First-principles data

Pd4Ni2Si5Ge3 [No. 8] / r2SCAN / mean distance from Ge to its 6 nearest neighbours 2.568 Å / mean distance from Si to its 6 nearest neighbours 2.491 Å
SnGePt2O8 [No. 71] / r2SCAN / mean distance from Ge to its 6 nearest neighbours 1.922 Å
PtPdNi2Si2Ge2 [No. 6] / r2SCAN / mean distance from Ge to its 6 nearest neighbours 2.471 Å / mean distance from Si to its 6 nearest neighbours 2.463 Å
monoclinic CoGe [C2/m] / r2SCAN / mean distance from Ge to its 6 nearest neighbours 2.405 Å
ZrGe3O8 [No. 3] / HSE06 / mean distance from Ge to its 6 nearest neighbours 1.909 Å / mean distance from Zr to its 6 nearest neighbours 2.086 Å
Ge3SiO8 [P2/m] / r2SCAN / mean distance from Ge to its 6 nearest neighbours 1.880 Å
Sn2GeSiO8 [No. 10] / r2SCAN / mean distance from Ge to its 6 nearest neighbours 1.906 Å / mean distance from Sn to its 6 nearest neighbours 2.037 Å